DFT results

crystal & theory & remark & electron Schottky barrier [eV] & hole Schottky barrier [eV] \\
\hline
Ag$_{2}$F(01$\bar{1}$1)/Cu$_{2}$SiS$_{3}$(010) interface & r2SCAN+rVV10 with HSE06 band edges & this method failed a lab check: a barrier's change between two metals on one substrate & 1.70 & 0.81 \\